{"formula": "CHCHCHCHCHO(ads) → CHCHCHCHCO(ads) + H(ads) on the Co(0001) surface", "xc": "harmonic transition-state theory on r²SCAN+rVV10//rev-vdW-DF2", "remark": "the same calculation in rev-vdW-DF2 missed its lab check on barriers; its magnetic state may differ from rev-vdW-DF2's", "log10 k_fwd (s⁻¹) at 200 °C": 9.6, "log10 k_fwd (s⁻¹) at 300 °C": 10.2, "log10 k_fwd (s⁻¹) at 400 °C": 10.7, "lg(k_rev/s⁻¹) at 300 °C, site-normalised, unit coverages": 10.2}
{"formula": "pristine (001) facet of C54-type TiSi₂", "case": "surface Si atom (bonded to 2 Si and 3 Ti, and to O of the adsorbate; 0.1 Å above the adsorbate-free surface's top heavy atom) beside adsorbed atomic O, coverage 0.64 per nm²", "xc": "PBEsol ΔSCF on r²SCAN+rVV10 geometries", "remark": "its lab check passed, but had no case like this; the thin slab distorts; the surface is metastable, as it has a lower form", "binding energy Eb of the silicon 2p3/2 level with respect to the Fermi energy after calibration to one experimental line [eV]": 99.90, "XPS chemical shift of Si 2p3/2 from the substrate component [eV]": 0.74}
{"formula": "gas-phase reaction MoO2I2 + SiH4 → MoO2HI + SiH3I", "xc": "ωB97M(2)//PBE0-D3(BJ)", "remark": "not checked against measurements", "single-step enthalpy of the transition state relative to separated reactants at 298 K [kJ mol⁻¹]": 118.4}
{"formula": "Si(100)-(2×1), with one H on each dimer atom", "case": "etch step (*Si)2(*SiH)Si(OH) + HF(g) → (*Si)2SiF(OH) + *SiH2 (HF breaking the Si-Si dimer bond), 1.18 nm² cell", "xc": "transition-state theory on HSE06-D3(BJ)//r²SCAN+rVV10", "remark": "r2SCAN+rVV10 missed its lab check on barriers", "base-10 logarithm of the forward rate per unoccupied site in s⁻¹, from the gas at 1 Torr, 25 °C": -16.6, "base-10 logarithm of the forward rate per unoccupied site in s⁻¹, from the gas at 1 Torr, 250 °C": -8.2, "base-10 logarithm of the forward rate per unoccupied site in s⁻¹, from the gas at 1 Torr, 600 °C": -3.6, "log10(k/s⁻¹) from the adsorbed state at 25 °C": -14.1, "log10(k/s⁻¹) from the adsorbed state at 250 °C": -2.6, "log10(k/s⁻¹) from the adsorbed state at 600 °C": 3.5}
{"formula": "clean (110)-oriented RuAl surface", "case": "Cl atom (bonded to Al and 2 Ru of the surface) of reacted BCl3 (split into BCl2 (on Ru) and Cl (on Al and Ru)), coverage 1.00 per nm²", "xc": "RPBE ΔSCF on r²SCAN+rVV10 geometries", "remark": "its lab check passed, but had no case like this; other products may be lower", "binding energy Eb of the chlorine 2p3/2 level with respect to the Fermi energy after calibration to one experimental line [eV]": 198.91}
{"formula": "surface dissociation step C₂H₅* + * → C₂H₄* + H* on Al/Ni-terminated NiAl(110)", "xc": "harmonic transition-state theory on r²SCAN+rVV10//rev-vdW-DF2", "remark": "the same calculation in rev-vdW-DF2 missed its lab check on barriers", "log10 k_fwd (s⁻¹) at 200 °C": 6.7, "log10 k_fwd (s⁻¹) at 300 °C": 7.7, "log10 k_fwd (s⁻¹) at 400 °C": 8.4, "lg(k_rev/s⁻¹) at 300 °C, site-normalised, unit coverages": 5.8}
{"formula": "bare Cu(111) slab", "case": "one impact of a neutral 15 eV Ar atom, incident along the normal, aimed at a point 0.1 Å from the middle of the widest gap between the top atoms, on a line that passes 1.36 Å from Cu at the top and 1.47 Å from Cu at the top, slab at 0 K, depths below the host's highest atom, negative above it", "xc": "r²SCAN molecular dynamics", "remark": "one trajectory, not a mean", "depth of the projectile at t = 1.3 fs [angstrom]": -3.74, "depth of the projectile at t = 8.9 fs [angstrom]": -3.09, "depth of the projectile at t = 16.6 fs [angstrom]": -2.44, "depth of the projectile at t = 24.5 fs [angstrom]": -1.79, "depth of the projectile at t = 33.3 fs [angstrom]": -1.16, "depth of the projectile at t = 37.8 fs [angstrom]": -0.92}
{"formula": "cubic Mo (molybdenum)", "sg": "Im3̄m", "case": "freestanding 1.1 nm thick membrane with (100) surface orientation, made, 7 atomic layers, with 10.1 F atoms/nm² adsorbed in an ordered layer on the top face, 300 K, current along [011]", "xc": "PBEsol on rescaled r²SCAN geometries", "remark": "not checked against measurements; for the clean film: functionals differ widely on its moments", "ballistic conductance normalized to the clean-film value in the same crystallographic direction": 0.781}
{"formula": "a-SiO₂ slab with 4.1 surface OH per nm²", "case": "reaction Ru(tmm)(CO)3 → Ru(tmm)(CO)2* + CO (Ru(tmm)(CO)3 = tricarbonyl(trimethylenemethane)ruthenium) at a full inhibitor layer of 2,2,6,6-tetramethyl-3,5-heptanedione (enol) (bound by Hthd + OH* → C11H19O2* + H2O; 1.4 per nm²), less one molecule per cell,, 1.45 nm² cell, gas at 10 Pa", "xc": "transition-state theory on optB88-vdW//r²SCAN+rVV10", "remark": "not checked against measurements; from a constrained structure, not a true saddle; one patch of a glass that a learned potential made; the constraint may raise the top; the slab has a lower form; with estimated vibrations", "log10(r_net / s⁻¹) per site at 150 °C, competing reactions neglected": -17.3, "log10(r_net / s⁻¹) per site at 250 °C, competing reactions neglected": -14.3, "log10(r_net / s⁻¹) per site at 350 °C, competing reactions neglected": -12.3}
{"formula": "a Ga vacancy with added 2 H near the interface of amorphous SiO2 on amorphous InGaZnO4 (model 2)", "case": "2.4 Å into the amorphous InGaZnO4 from interface 1", "xc": "DFT-HSE06", "remark": "one site in one model; a metastable level; the defect moves or rebonds away from this site; includes a wider rearrangement of the stack; this method missed its lab check", "defect level (+3/+2) above EV of a-InGaZnO₄ [eV]": 1.25, "defect level (+2/+1) above EV of a-InGaZnO₄ [eV]": 1.17, "defect level (+1/0) above EV of a-InGaZnO₄ [eV]": 2.04}
{"formula": "OH⁻-mediated Si–Si scission of Si(GeH₃)₂(OH)-SiH₃ (a cluster representing SiGe) in aqueous medium", "case": "3 further explicit waters, etchant at 1 mol/L, associative path", "xc": "ωB97M-V/SMD//B3LYP-D4", "remark": "this method missed its lab check", "Gibbs free energy barrier at 25 °C (largest rise from the reactants or any preceding minimum) [kJ mol⁻¹]": 56.4, "log₁₀(k_TST/s⁻¹) per bond (25 °C, [etchant] = 1 M)": 2.9, "log k2 (Eyring, per bond, k2 in M⁻¹ s⁻¹, 25 °C, infinite dilution)": 5.5}
{"formula": "gas-phase reaction GeF4(py) → GeF4 + pyridine", "case": "py: pyridine", "xc": "PBE0-D3(BJ)", "remark": "not checked against measurements", "BDE_298 [kJ mol⁻¹]": 74.9, "entropy change of the reaction at 298 K and 1 bar [J/(mol K)]": 145}
{"formula": "HF adsorbed on the clean adatom–rest-atom reconstructed Ge(111)-(2×2) surface", "case": "coverage 0.60 per nm², intact", "xc": "ωB97M-V//r²SCAN+rVV10", "remark": "the same calculation in r2SCAN+rVV10 missed its lab check", "ΔE_ads (negative means binding) [eV]": -0.29}
{"formula": "monoclinic HfO2(010) between Pt(111) electrodes", "case": "Hf atom (bonded to 6 O at 2.00 to 2.23 Å; 3.0 Å into the monoclinic HfO2(010) from the electrode's outer plane) in a stack", "xc": "LAK ΔSCF on r²SCAN geometries", "remark": "atoms' shifts narrowly missed their lab check; one small model of the interface; the oxide's binding energies are probably too high", "Hf 4f chemical shift with respect to HfF₄ vapour (solid's binding energy from the Fermi level, vapour's from the vacuum level) [eV]": -9.05}
{"formula": "delta′-Al3Li", "sg": "Pm-3m", "xc": "r²SCAN + Boltzmann transport with electron-phonon scattering", "remark": "this method missed its lab check", "phonon-limited electrical resistivity at 295 K [μΩ cm]": 4.58, "electron mean free path λ at 295 K, from the ρλ product and the phonon-limited resistivity [nm]": 17.8}
{"formula": "reaction cyclo[C(CH2)CCCHCH]* → CH2C(C)CHCHC* on Sc/Si-terminated ScSi(010) (axes c < a < b)", "xc": "optB88-vdW//rev-vdW-DF2", "remark": "not checked against measurements", "ΔrE for separately adsorbed species [eV]": 0.46}
{"formula": "amorphous indium-zinc oxide (1:2 In:Zn)", "case": "O atom (neighbours Zn at 1.93 Å (which has 5 O), Zn at 2.00 Å (4 O), Zn at 2.03 Å (4 O), In at 2.18 Å (4 O); 3.02 Å from the defect) at an O vacancy (charge +1; the missing O was bonded to 1 In and 2 Zn; nearest metals Zn at 1.9 Å, In at 2.0 Å, Zn at 2.9 Å, Zn at 3.3 Å and Zn at 3.4 Å)", "xc": "LAK on r²SCAN geometries", "remark": "a learned potential made the glass; it may ionize in a larger cell; this form is never the stable one in HSE06", "local s spin magnetization inside the PAW sphere [electrons]": 0.007, "l = 1 projected spin population in the atom's PAW augmentation sphere [electrons]": 0.068}
{"formula": "an isolated pair of neutral Ti and In atoms", "case": "lowest electronic state found, classical scattering by the repulsive part of the potential, In striking Ti at rest, by laboratory energy", "xc": "scalar-relativistic r²SCAN", "remark": "not checked against measurements", "−(1/N)(dE/dx)_n at E = 340 eV [eV Å²]": 631, "−(1/N)(dE/dx)_n at E = 1020 eV [eV Å²]": 1130, "−(1/N)(dE/dx)_n at E = 3399 eV [eV Å²]": 1990, "−(1/N)(dE/dx)_n at E = 10196 eV [eV Å²]": 3080}
{"formula": "3C-SiC (F-43m) with N on 3.12% of the Si sites (1.5×10²¹ cm⁻³)", "case": "periodic array of neutral dopants, at the undoped r2SCAN lattice, site symmetry 3m, no spin-orbit coupling", "xc": "HSE06 on r²SCAN geometries", "remark": "not checked against measurements; the valence band edge is ill-defined", "calculated centre of gravity of the majority-spin impurity band in the band gap above the top of the valence band [eV]": 0.96, "calculated low-energy edge of the spin-majority impurity band (IB) in the forbidden gap, measured from the VB top [eV]": 0.70, "calculated in-gap IB maximum, E_max − Ev (majority spin) [eV]": 1.09, "degree of filling of the spin-majority impurity band in the forbidden gap [%]": 100, "fraction of the majority-spin in-gap impurity band localized on N [%]": 34, "fraction of the majority-spin in-gap impurity band localized on the nearest neighbors of N [%]": 32}
{"formula": "oxygen vacancy in amorphous indium–zinc oxide (In:Zn atomic ratio 2:1)", "case": "168-atom sample no. 5", "xc": "DD-PBE0", "remark": "a learned potential made the glass; not checked against measurements; corrected for the glass's own relaxation", "trap depth below EC of the (+2/0) level, with the energetically preferred site taken for each charge [eV]": -0.26}
{"formula": "the aqueous cleavage of the Sc-O bond of Sc(OH)F(H2O)-OSc(OH)2(H2O) (a cluster model of Sc2O3) by HCl", "case": "3 further explicit waters, etchant at 1 mol/L, its parts already together, an alternative to the lowest path found, a path on which the metal first binds the new group", "xc": "ωB97M-V/C-PCM//B3LYP-D4", "remark": "this method missed its lab check; the vibrations don't confirm a saddle; the metal has fewer neighbors than in many solids, so may react far more easily than its film; the metal may hold too few waters; ωB97M-V's barriers on metals are below measured ones; forms with a further bridge, which can be much lower, were left out", "Gibbs free energy barrier at 25 °C (largest rise from the reactants or any preceding minimum) [kJ mol⁻¹]": 69.5}
{"formula": "amorphous In-Ga-Zn oxide (In:Ga:Zn = 2:3:1)", "case": "In atom (neighbours O at 2.02, 2.06, 2.07 and 2.09 Å; nearest metal In at 3.19 Å; 2.45 Å from the defect) at an O vacancy (charge +1; the missing O was bonded to 2 In and 2 Ga; nearest metals Ga at 1.8 Å, Ga at 2.1 Å, In at 2.2 Å, In at 2.5 Å and Zn at 3.3 Å)", "xc": "DFT-r2SCAN", "remark": "a learned potential made the glass; this form is never the stable one in HSE06", "local s spin magnetization inside the PAW sphere [electrons]": 0.006, "l = 1 projected spin population in the atom's PAW augmentation sphere [electrons]": 0.008, "net spin of d character in the atom's projector augmented-wave sphere [electrons]": 0.004}
{"formula": "a free-standing (001) film of 6 cation layers cut from tetragonal (P42/nmc) ZrO2", "case": "indexed on a 3.6 × 3.6 × 5.2 Å cell, at +3% biaxial strain, bare, held to its symmetry", "xc": "HSE06 on r²SCAN+rVV10 geometries", "remark": "not checked against measurements; keeps its phase only while its symmetry is held; the k-mesh can miss a band edge", "depth of the bulk conduction band minimum below the mean vacuum level of the two faces [eV]": 3.34}
{"formula": "reaction 8/3 WSi2(s) + W(CO)6(g) → 3 SiO2(s) + 7/3 SiC(s) + 11/3 WC(s)", "xc": "optB88-vdW//rev-vdW-DF2", "remark": "this method missed its lab check, putting depositions too far uphill", "E_elec(products) − E_elec(reactants) [eV]": -18.50, "reaction free energy at 200 °C with each gas at 1 bar [eV]": -16.43, "reaction free energy at 300 °C with each gas at 1 bar [eV]": -16.00, "reaction free energy at 400 °C with each gas at 1 bar [eV]": -15.56}